According to r2SCAN, rhombohedral bismuth has a cell length a of 4.535 angstrom and a cell length c of 12.39 angstrom. As measured, Bi (R-3m) has a = 4.546, c = 11.862 Å (hexagonal axes, 298 K, asymmetric X-ray film method). At the LDA level, the Pt_{Pd} defect in PdAu7 (Fm-3m) (substitution level 1/4) shows a density of states within about 0.4 eV of the Fermi energy of 0.291 states/eV per atom. According to PBEsol, the Se_{O} defect (2-fold site) in CoVO4 (Cmcm) (substitution level 1/24) has a cell length a of 5.435 angstrom, a unit cell dimension b of 8.275 angstrom, a cell length c of 5.765 angstrom, a mean dopant-site bond length (CN = 2) of 2.220 angstrom and a relative change in mean atomic volume of 2.630 %. At the OFR2 level, KNaCd2Sb2 (P-3m1) (remark: doubtful: it includes the strain energy of another functional's geometry) shows a formation enthalpy of -0.39 eV/atom. According to PBEsol, the Ta_{Al} defect (site 2 of 2) in strontium dialuminate (C2/c) (substitution level 1/8) has a computed maximum bandgap in the neighbourhood of the Fermi energy of 2.669 eV and a computed HOMO-LUMO gap of 1.353 eV. Experiment gives SrAl4O7 (C2/c) an optical gap of 5.11 eV (powder, doped with 15% Dy3+, combustion synthesis, UV absorption). According to RS-DDH, Sc13Ag13S2O24 (P-1) (far pair) has a computed maximum bandgap in the neighbourhood of the Fermi energy of 3.592 eV and a computed HOMO-LUMO gap of 3.592 eV. According to MACE-MPA-0 (machine-learned potential), Fe3Ge2 (R-3m) has an average volume per atom of 13.6 A^3/atom. According to PBEsol, GaAl4PAs4(010) surface (Cm) (6.0-Å-thick slab) has an EA of 5.13 eV. At the PET-OMat-S (machine-learned potential) level, the Be_{Cu} defect in L10 AuCu (P4/mmm) (substitution level 1/16) shows a substitution energy E_sub of 0.03 eV. At the r2SCAN+D3(BJ) level, a sheet of TiSnSSe3 (Cm) (1 layer) shows a density of states within about 0.2 eV of the Fermi energy of 0.185 states/eV per atom. At the HSE06 level, Sr2AgGa3Al4 (P-4m2) (remark: doubtful) shows a density of states within about 0.4 eV of the Fermi energy of 0.209 states/eV per atom. At the PBEsol level, Na substituting for Rb (8-fold site) in Rb4CdCl6 (R-3c) (1 in 16) shows a computed maximum bandgap in the neighbourhood of the Fermi energy of 3.944 eV and a computed HOMO-LUMO gap of 3.944 eV.